Sn2HfS4Se2 (space group No. 12)
functional: r2SCAN+D3(BJ)
formation energy: -0.9 eV atom⁻¹

NbMoAs3 (space group No. 12), neutral As vacancy (V_As) (next to 3 Mo and 1 Nb), cell size N_atoms = 30
functional: hybrid DFT (HSE06)
electronic density of states near the Fermi level (within about 0.4 eV): 0.365 states/eV per atom